Simulation summary

MACE-MPA-0 (machine-learned potential) predicts that LaMnSi₂Ti (space group I4̄m2) has a shear modulus (Hill average) of 55.37 GPa, a Young's modulus (Hill average) of 138.9 GPa, an elastic constant C11 of 137.0 GPa, an elastic constant C12 of 69.18 GPa, an elastic constant C13 of 68.03 GPa and an elastic constant C33 of 168.8 GPa. rev-vdW-DF2 gives C (space group I4/mmm) a density of states within about 0.2 eV of the Fermi level of 0.405 states/eV per atom and a mean Fermi velocity of 7.774 10⁵ m/s. DFT-r2SCAN gives Ti2Co4AgIr (space group P4/mmm) a formation energy of -0.10 eV/atom. PBEsol+SOC predicts that BaCe₂O₆Sr₃ (space group C2) has a magnetic moment of 0.16 μB/atom. DFT (LDA) predicts that Pd₃Se₅W (space group R3) has a calculated band gap of 0.00 eV. DFT-PBEsol predicts that ordered PbGe₀.₂₅Si₁.₇₅ (space group P3m1) (in the Sn₄GeSi₇ lattice) has a density of states within about 0.4 eV of the Fermi level of 0.302 states/eV per atom. LAK predicts that La2VAlO6 (space group P4/mmm) has a density of states within about 0.2 eV of the Fermi level of 0.121 states/eV per atom, a spin polarisation near the Fermi level of 100 % and a largest spin moment on one atom of 1.756 μB. DFT-HSE06 predicts that La₆O₁₂U (space group R3̄) ((0001) plane strained biaxially by +1%) has a calculated smallest direct gap of 3.749 eV and a hole mass (harmonic mean over directions) of 3.134 m_e.